Q: What does DFT-r2SCAN give for Pd4Pt4SiGe3 (space group I4mm)?
A: The cell volume per atom is 15.7 Å^3/atom.

Q: What does MACE-MPA-0 (machine-learned potential) give for CrZrTaC3 (space group Imm2)?
A: The cell volume per atom is 10.9 Å^3/atom.

Task: estimate the DFT-PBEsol result for Ti3Ir2Pt (space group P4/mmm).
Answer: cell volume per atom 14.8 Å^3/atom

Q: What does PET-OMat-S (machine-learned potential) give for La5As4Bi (space group R-3m)?
A: The cell volume per atom is 31.0 Å^3/atom.